Simulation summary

We ran HISS on monoclinic Pd8 Ti1 V3 in #12 and found that its calculated band gap is 0.00 eV.